DFT results

Crystal & Space group & Case & Functional & Remark & Result & measured \\
\hline
W$_{2}$SSe$_{3}$ & Pmm2, No. 25 & $\mathrm{P_{Se}}$ center (site 1 of 3), 1/12 substitution & HSE06+D3(BJ) & doubtful: it includes the strain energy of another functional's geometry & substitution energy E$_{sub}$ 1.51 eV & - \\
(110) FeNi$_{5}$ surface & Pmmm, No. 47 & 8.0 Å thin film & PET-OMat-S (machine-learned potential) & - & surface energy 2.05 J m⁻² & - \\
tin(IV) sulfide & I4$_{1}$/amd, No. 141 & - & HSE & - & theoretical maximum gap around the Fermi energy 2.093 eV; theoretical energy separation between the highest filled and lowest empty states 2.093 eV & SnS2 (P-3m1): band gap 2.1 eV (n-type) \\
Rb2N3I & P4/mbm & - & MS1 & - & theoretical E$_{gap}$ 4.70 eV & - \\
LaRuSi2 & P21/m & (010) surface, 4.1 Å film & r²SCAN & - & average distance from each atom to its closest neighbor 2.499 Å; slab thickness between the outermost nuclei 2.759 Å; separation of the closest pair of atoms 2.247 Å & - \\
ZrAuIn & P6$_{3}$mc, No. 186 & - & GGA-PBEsol & - & V/N 20.4 Å³ per atom & - \\
EuTl$_{3}$ & Pm$\bar{3}$m, No. 221 & - & GGA-PBEsol & - & total magnetic moment per atom 1.76 μ_B/atom & - \\
SrAu2Sn2 & P21/m & (010) surface, 4.6 Å film & r²SCAN & - & surface energy 0.61 J m⁻² & - \\
(100) CaZrP surface & P4/nmm, No. 129 & 6.2 Å thin film & HSE & doubtful: it includes the strain energy of another functional's geometry & surface energy 1.26 J m⁻² & - \\
BeZn4S3Te2 & R3m & (11-20) surface, 3.9 Å film & EV93 & - & theoretical E$_{gap}$ 2.99 eV & - \\
In3Ga3AsSb5 & Cm & neutral As-on-Ga antisite (next to 1 As and 3 Sb), 36-atom cell & r²SCAN & - & DOS within ~0.4 eV of E$_{F}$ 0.092 states/eV per atom & - \\
Ni$_{2}$InSn$_{3}$ & P4$_{2}$/mcm, No. 132 & - & GGA-PBEsol & - & formation energy -0.23 eV atom⁻¹ & - \\